1. zinc-blende gallium monoarsenide, complex formed by a Zn substitutional on Ga and an As vacancy defect, charge -1, spin 1/2, about Cs symmetry, nucleus: As with 4 Ga at 2.44 to 2.49 Å, 2.49 Å from the atom with the most spin, mean of 2 alike: HSE (remark: this charge is never the stable one; the isotropic part lacks core polarization; in a test radical the isotropic part was over 25% off the all-electron value) ⁷⁵As A-tensor principal value closest to zero 108 MHz, ⁷⁵As principal hyperfine coupling constant of intermediate magnitude 112 MHz, ⁷⁵As A-tensor principal value A_3 (ordered by increasing magnitude) 162 MHz